* (1 1 1)-oriented L12 UAl3 surface, t_film = 9.7 Å: PBEsol+SOC (remark: not the ground state; doubtful) density of states within about 0.2 eV of the Fermi level 1.774 states/eV per atom, largest spin moment on one atom 1.762 μB, largest orbital moment on one atom, in size 2.266 μB
* LiCrBr4 (No. 10), freestanding sheet, number of layers: 2: TASK electron affinity 5.85 eV